Calculated properties

hydroxylated m-HfO2(-111) (2.3 terminal OH and 2.3 μ-OH per nm²), band of the antisymmetric Hf-O stretch of O bonded to three Hf (mixed with the skeletal bend at Hf bonded to seven O; antisymmetric Hf-O stretch of O bonded to two Hf; one mode per cell) at the reacting site before the step (O)2HfCl2* + H2O → (O)2HfCl(OH)* + HCl (earlier: HfCl4 binds at O-H and loses Cl as HCl, then the grafted group loses Cl as HCl to another O-H), 1.3 nm² per periodic cell; PBEsol (remark: such values missed their lab check in r2SCAN+rVV10; less sure, as it couples to atoms that were held); harmonic normal-mode frequency: 608 1/cm
reaction SiHCl3* → SiHCl2* + Cl* on Co/Si-terminated CoSi(100) precovered with 1.9 (EtCp) per nm², slab cell with a surface area of 1.56 nm²; harmonic transition-state theory on RPBE//rev-vdW-DF2 (remark: it may split as it lands; DFT didn't follow the whole path; the reactant is unbound in this method, so this means little); base-10 logarithm of the forward reaction rate constant in s⁻¹ at 200 °C: 8.4; base-10 logarithm of the forward reaction rate constant in s⁻¹ at 300 °C: 9.1; base-10 logarithm of the forward reaction rate constant in s⁻¹ at 400 °C: 9.6
gallium arsenide, Sn(Ga)–V(Ga) center, charge 0, spin 1, about Cs symmetry, nucleus: Ga with 4 As at 2.44 to 2.47 Å, 4.58 Å from the atom with the most spin, mean of 2 alike; HSE06 (remark: probably depends on the cell's size; the isotropic part lacks core polarization); ⁶⁹Ga A-tensor eigenvalue of least magnitude: -19.4 MHz; intermediate-magnitude principal value of the ⁶⁹Ga hyperfine tensor: -22.4 MHz; ⁶⁹Ga A-tensor eigenvalue of largest magnitude: -23.7 MHz
reaction AlH3(N(CH3)3)* → AlH3* + N(CH3)3* on Al-terminated θ-CuAl2(001) precovered with 1.1 iPr-amd per nm², 1.83 nm² cell, iPr-amd: N,N'-diisopropylacetamidinate; harmonic transition-state theory on optB88-vdW//rev-vdW-DF2 (remark: the same calculation in rev-vdW-DF2 missed its lab check on clean surfaces' barriers; may be too fast, as any rise to the separated fragments isn't counted); base-10 logarithm of the forward reaction rate constant in s⁻¹ at 200 °C: 6.7; base-10 logarithm of the forward reaction rate constant in s⁻¹ at 300 °C: 7.9; base-10 logarithm of the forward reaction rate constant in s⁻¹ at 400 °C: 8.8; log10 of the reactive uptake coefficient at 300 °C, excluding site blocking by the layer: 0.0
reaction IrCp(CO)2* → Ir(cyclo[CCHCHCHCH])(CO)2* + H* on Ir(100); harmonic transition-state theory on r2SCAN+rVV10//rev-vdW-DF2 (remark: the same calculation in rev-vdW-DF2 missed its lab check on barriers; an adsorbate's ring lies on the surface, and has nearly left its metal; it probably has a faster way to split); base-10 logarithm of the forward reaction rate constant in s⁻¹ at 200 °C: 7.7; base-10 logarithm of the forward reaction rate constant in s⁻¹ at 300 °C: 8.6; base-10 logarithm of the forward reaction rate constant in s⁻¹ at 400 °C: 9.3; log10 k_b (s⁻¹ per site, unit coverages) at 300 °C: 0.7
amorphous In-Ga-Zn oxide (In:Ga:Zn = 2:1:2), O atom (bonded to 1 Ga and 3 Zn; 2.61 Å from the defect) at interstitial H (charge +1; as a hydroxyl; nearest metals Zn at 2.4 Å, In at 2.7 Å, In at 2.7 Å, In at 2.8 Å and Zn at 2.9 Å); r2SCAN (remark: not checked against measurements; a learned potential made the glass; without the cell's charged background, about 0.2 eV higher per unit of positive charge; with the core hole its sign may differ); initial-state O 1s binding energy relative to the average for oxygen in the defect-free film: -0.27 eV; initial-state O 1s core-level shift (CLS) from the same atom's binding energy in the pristine structure: -0.14 eV
Al_Zn-doped cubic ZnS (F-43m) at 6.25% Zn-site occupancy (1.6×10^21 cm^-3), non-SOC calculation, ordered array of neutral impurities, host at its undoped r2SCAN lattice constants; HSE06 on r2SCAN geometries (remark: this method missed its lab check); computed E_g(charged) − E_g(neutral) for the undoped host with as many extra electrons in jellium: -0.174 eV
10-cation-layer free-standing (010) slab of C2/m θ-Al2O3, indexed in a 11.8 × 2.9 × 5.6 Å basis, double-sided H2O adsorption, 6 per side per 64 Å² cell; r2SCAN+rVV10 (remark: not checked against measurements; sensitive to the arrangement of H); magnitude of the vacuum-level step across the film: 0.00 eV; change in ionization potential relative to the bare film (from the bulk VBM, averaged over both surfaces): -2.72 eV